We ran LAK + Boltzmann transport with a constant mean free path on MgCu2-type ZrW2 (structure optimized with r2SCAN) (remark: not checked against measurements) and found that its transverse orbital magnetoresistance Δρ/ρ (averaged over three axes, with field times mean free path at 100 T nm) is 0.77 %, its transverse orbital magnetoresistance Δρ/ρ (averaged over three axes, with field times mean free path at 1000 T nm) is 25 %, its longitudinal orbital magnetoresistance Δρ/ρ (averaged over three axes, with field times mean free path at 100 T nm) is 0.13 % and its longitudinal orbital magnetoresistance Δρ/ρ (averaged over three axes, with field times mean free path at 1000 T nm) is 4.9 %.
When Ir on Ru's site in amorphous Ru50Zr50 (mean over sites) is calculated with RPBE on r²SCAN geometries (remark: not checked against measurements; a learned potential made the glass; sites were chosen for an easy hop of the host's atom), the binding energy to a neighbouring Ru vacancy (positive if they attract) is 0.03 eV and the barrier to hop into a neighbouring Ru vacancy is 1.05 eV.
We ran DLPNO-CCSD(T)/CBS//B3LYP-D4 plus ωB97M-V/SMD solvation on the aqueous cleavage of the Si-H bond of Si(SiH3)(NH2)(OH)-H (a cluster model of silicon with nitrogen) by HF2⁻ (3 extra explicit H2O, [etchant] = 1 M, associative pathway) (remark: this method missed its lab check; probably overstates the barrier, as another protonated group would leave first) and found that its Gibbs energy barrier at 25 °C (largest rise from the reactants or any minimum reached first) is 80.3 kJ/mol and its log10 of the Eyring rate per bond in s⁻¹ (25 °C, 1 mol/L of etchant) is -1.3.
We ran r2SCAN meta-GGA on an H atom (neighbours Ga at 1.60 Å (which has 3 O), In at 2.39 Å (5 O); nearest O at 2.83 and 2.85 Å) at an O vacancy holding two H (charge +2; as one H on metal and a hydroxyl; the missing O was bonded to 1 In, 1 Ga and 1 Zn; nearest metals Ga at 1.8 Å, In at 2.4 Å, Zn at 2.5 Å, Zn at 3.0 Å and Ga at 3.6 Å) in amorphous InGaZnO4 (remark: such values missed their lab check, which had only other elements; a learned potential made the glass) and found that its quadrupole coupling C_Q of ²H is 0.066 MHz and its field-gradient asymmetry η is 0.12.
When the aqueous cleavage of the Si-N bond of Si(NH2)3-NHCH3 (a cluster model of SiCN) by OH⁻ (3 further explicit waters, etchant at 1 mol/L, associative path) is calculated with ωB97M-V/C-PCM//B3LYP-D4 (remark: this method missed its lab check; in ωB97M-V/SMD it lies below a neighboring minimum, so is no barrier from that side), the Gibbs energy of the second transition state relative to the separated reactants (H transfer, 25 °C) is 50.7 kJ/mol and the Gibbs energy of the third transition state relative to the separated reactants (Si-N breaks, 25 °C) is 26.4 kJ/mol.
When gaseous TaCl4(OMe) (name: tetrachloro(methoxo)tantalum) is calculated with PBE0-D3(BJ)//ωB97X-D3(BJ) (remark: not checked against measurements), the vertical ionization energy is 10.48 eV, the adiabatic ionization energy is 9.63 eV, the vertical electron affinity is 1.27 eV, the adiabatic electron affinity is 2.03 eV and the anion vertical detachment energy is 2.35 eV.
When the reaction CH3* → CH3(g) (desorption of a radical) at a surface N atom on H-precovered GaN(000-1), reaction site excepted (fractional H surface coverage 0.75, N-H at a neighbouring site, slab supercell with 1.05 nm² surface area per side) is calculated with r²SCAN+rVV10 (remark: not checked against measurements), the desorption energy is 3.64 eV.
When a single Mo interstitial in silicon-rich amorphous SiN:H with 13% H content (lowest-energy site per supercell, averaged over supercells) is calculated with PBEsol on r²SCAN geometries (remark: not checked against measurements; the glass is a bond-switching model), the transition level above valence band (+2/0) is 0.57 eV.